{"formula": "orthorhombic ZnGeN2", "sg": "Pna21", "case": "Nb_Zn, 1 out of 8", "xc": "PET-OMat-S (machine-learned potential)", "substitution energy [eV]": 2.42}
{"formula": "Ca2HFBr2", "sg": "P-4m2", "xc": "r2SCAN+D3(BJ)", "a-axis lattice constant [angstrom]": 3.844, "D_calc [g/cm3]": 3.674, "average nearest-neighbor distance ⟨dNN⟩ [angstrom]": 2.554, "mean bond length at the Br site for 8-fold coordination [angstrom]": 3.144}
{"formula": "YPt2In", "sg": "P21/m", "xc": "HSE06 hybrid DFT", "remark": "doubtful", "electronic density of states near the Fermi level (within about 0.2 eV) [states/eV per atom]": 0.432}
{"formula": "B11 TiAu", "sg": "P4/nmm", "case": "Al_Ti, 1 out of 16", "xc": "r2SCAN meta-GGA", "electronic density of states near the Fermi level (within about 0.4 eV) [states/eV per atom]": 0.566}
{"formula": "Cd3Al2GaBi3Te3", "sg": "Cm", "xc": "HSE06 hybrid DFT", "cell volume per atom [Å3/atom]": 33.6}
{"formula": "ordered Sn0.5Ge0.5Se2", "sg": "P21/m", "xc": "HSE06+D3", "calculated bandgap [eV]": 0.87}
{"formula": "CsRbCaCl4", "sg": "I4mm", "xc": "PET-MAD-S 1.6 (machine-learned potential)", "frequency of the lowest Γ-point optical mode (negative values denote imaginary frequencies) [1/cm]": 26.99}
{"formula": "IrGe4", "sg": "Ccce", "case": "(001) surface, 11.4 Å film", "xc": "HSE06 hybrid DFT", "calculated bandgap [eV]": 0.00}
{"formula": "TiRu3P2", "sg": "Pmc21", "case": "(010) face, 13.6 Å slab", "xc": "r2SCAN meta-GGA", "average nearest-neighbor distance ⟨dNN⟩ [angstrom]": 2.330, "slab thickness between the outermost nuclei [angstrom]": 12.00, "separation of the closest pair of atoms [angstrom]": 2.215}
{"formula": "ordered Ta0.5Nb0.5MoP2", "sg": "P3m1", "case": "Nb_i^0, supercell of 48 atoms", "xc": "MS0", "remark": "doubtful: a label or description may not fit the structure that was computed", "electronic density of states near the Fermi level (within about 0.4 eV) [states/eV per atom]": 0.424}
{"formula": "Cu3Al4", "sg": "R3m", "case": "(11-20) face, 6.8 Å slab", "xc": "PET-OMat-S (machine-learned potential)", "surface energy per unit area [J/m²]": 1.12}
{"formula": "NbVO5", "sg": "C2", "case": "v_O^0 (site 1 of 6), 28-atom cell, chemical potentials of the pure elements", "xc": "vdW-DF2", "defect formation energy [eV]": 5.01}
{"formula": "Ag3Cu3Sn2", "sg": "P4mm", "case": "Cd_Sn (next to 4 Ag and 8 Cu), 1 out of 8", "xc": "vdW-DF2", "remark": "doubtful: it includes the strain energy of another functional's geometry", "substitution energy [eV]": -0.37}
{"formula": "VGa2Al8", "sg": "P-1", "case": "(001) face, 13.9 Å slab", "xc": "HSE06 hybrid DFT", "remark": "doubtful: it includes the strain energy of another functional's geometry", "surface energy per unit area [J/m²]": 1.01}
{"formula": "MgZnHfO4", "sg": "Imma", "case": "S substituting for O (next to 2 Hf, 1 Mg and 1 Zn), 1 in 16", "xc": "r2SCAN meta-GGA", "a-axis lattice constant [angstrom]": 6.082, "unit-cell edge length b [angstrom]": 6.320, "lattice constant c [angstrom]": 8.826, "average distance from the impurity site to the 4 nearest atoms [angstrom]": 2.396, "per-atom volume change ΔV/V0 [%]": 4.269}
{"formula": "AuTlBr4", "sg": "C2/m", "case": "sheet, 4 layers", "xc": "r2SCAN meta-GGA", "ionisation energy [eV]": 6.91}